Calculated properties

formula	space group	system	functional	remark	formation energy [eV per atom]
Ca2NiPdO6	R-3	R-3 order with 100% unlike pairs	HSE06	-	-1.54
TaNi7	P-6m2	-	MACE-MPA-0 (machine-learned potential)	-	-0.13
CSe2	P-3m1	-	r2SCAN	doubtful: it includes the strain energy of another functional's geometry	1.47
Mo8Co	I4/mmm	-	LDA	doubtful: it includes the strain energy of another functional's geometry	0.13
Mo4IrCoSi2	P-4m2	-	PBEsol	-	-0.11
V2CoMg	F-43m	-	BEEF-vdW	-	0.22
SrPb2SnTe4	P4/mmm	-	HSE06	doubtful: it includes the strain energy of another functional's geometry	-0.78
FeNi2Sb	Fm-3m	-	PET-OMat-S (machine-learned potential)	not the ground state	0.03